First-principles data

O vacancy near the interface of SiO2 on the polar faces of GaN, 2.8 Å into the amorphous SiO2 from interface 2, the N face, (000-1), of GaN against SiO2, total charge 0, reaction: Si-Si + H2 → Si-H + H-Si; hybrid DFT (HSE06) (remark: one path at one site in one model; not checked against measurements); energy change from the isolated neutral site and gaseous H2 to the initial state: 0.05 eV; apparent activation energy relative to the separated neutral site and gas-phase H2: 1.15 eV; energy of the final state with respect to the neutral site plus free H2: -1.71 eV